DFT results

r2SCAN predicts that Ba6Si2O9S (Fm-3m) has a bulk modulus of 72 GPa.
PBEsol gives TmLu3Al8 (R3m) a ρ of 6.65 g cm⁻³, a ΔE vs. competing phases of 1 meV/atom and a N(E_F) of 0.65 per eV per atom.
r2SCAN predicts that the (010) LiLuHf4Zr15O39 surface (P1) (remark: may be polar) has a surface energy σ of 1.3 J/m2.
r2SCAN+rVV10 gives the (01-11) surface of Zn26SnTe27 (P3m1) (remark: may be polar) a surface energy σ of 0.5 J/m2.
r2SCAN predicts that Mo8GeSi15 (P4mm) has a net spin moment of 0.0 μB/atom.
r2SCAN+rVV10 gives K3Ir5In2Sn8 (P-3m1) (NM calculation) an average volume per atom of 28 A^3/atom.
phonons alone in r2SCAN, at 300 K gives HfZrC (F-43m) an electron mean free path λ at 300 K (r2SCAN) of 11.8 nm.
r2SCAN+rVV10 predicts that CsZn4Ga3Al2Te3Se9 (P1) has an average volume per atom of 26 A^3/atom.
r2SCAN predicts that Sr2La4Ni7Ru5 (C2/m) has an average volume per atom of 17 A^3/atom.
HSE06 gives arsenolite (arsenic trioxide) (Fd-3m) a calculated minimum direct band gap of 5.47 eV and a calculated band gap including spin-orbit coupling of 5.37 eV. Experimentally, it has a band gap of 4.0 eV (senarmontite type).
r2SCAN+U predicts that Rb2CoTe3O12 (C2/m) has a bulk modulus of 58 GPa.
r2SCAN+rVV10 predicts that Ni2Cd3Ge (Fd-3m) has a calculated energy band gap of 0.0 eV.
r2SCAN gives Ti2Si (Immm) a ρ of 4.49 g cm⁻³, a ΔE vs. competing phases of 205 meV/atom, a cohesion energy of 5.19 eV per atom and a N(E_F) of 0.59 per eV per atom.
r2SCAN predicts that Ca4SmAsS4 (I4/m) (remark: 4f moments left out) has a net spin moment of 0.0 μB/atom.
r2SCAN+rVV10 gives InMo3S3 (P63/m) a bulk modulus of 46 GPa.
r2SCAN predicts that the (001) surface of ErPt5Ga2 (I4/mmm) has a surface energy σ of 1.3 J/m2.
the study of doping limits (r2SCAN+rVV10, against HSE06's band edges) gives Li3In3SiTe4Se4 (P-4) an n-type pinning energy below the CBM of 1.09 eV, an E_pin(p-type) − E_VBM of 1.00 eV and a min(n-type doping limit below CBM, p-type doping limit above VBM) of 1.00 eV.
r2SCAN gives Mg2GeSe3 (P-3m1) a bulk modulus of 65 GPa.
PBEsol gives Sr4La12Ni16Sn29Sb3 (Cmm2) a net spin moment of 0.0 μB/atom.
r2SCAN predicts that Rb2CaCdF6 (P4/mcc) has an E_f of -3.2 eV per atom.
r2SCAN gives the (110) surface plane of Pb15Zr16O45(TeO3) (P1) a surface energy σ of 0.8 J/m2.
r2SCAN gives NaNb4C3S2 (P-3m1) an E_f of -0.9 eV per atom.
r2SCAN gives NaSn2I4Br (Cmcm) a shear modulus μ of 5 GPa and a Young's modulus (Y) of 14 GPa.
r2SCAN+rVV10 predicts that GdAg12Cd5AlSn5Te12Se12 (C2) (remark: the magnetic order is undecided) has a maximum on-site magnetic moment of 6.98 μ_B, a magnetisation μ_0M of 0.06 T and an energy advantage of parallel spin alignment over the best alternative arrangement of 0.0 meV per magnetic atom.
LDA predicts that MAB phase Mo2AlB2 has a net spin moment of 0.0 μB/atom.
r2SCAN+rVV10 gives Zr8TiNbZn2Sb4 (I-42m) a bulk modulus of 128 GPa.
r2SCAN+U gives the (11-2) MgVP4O12 surface (C2/c) (remark: may be polar) a surface energy σ of 0.9 J/m2.
r2SCAN predicts that CsTl2Bi2Ta3O12 (R-3m) has a net spin moment of 0.0 μB/atom.
r2SCAN+rVV10 predicts that MgBe3Po2Te2 (Pmm2) has a ρ of 5.74 g cm⁻³, a ΔE vs. competing phases of 51 meV/atom and a cohesion energy of 3.31 eV per atom.
r2SCAN+rVV10 gives Pb3ZrTi2O12 (P2/c) a bulk modulus of 154 GPa.
r2SCAN+rVV10 gives Rb2CuVTe4 (Fddd) an average volume per atom of 35 A^3/atom.
r2SCAN gives the (11-24) surface plane of MnGe (manganese monogermanide) (P63/mmc) a surface energy σ of 1.3 J/m2.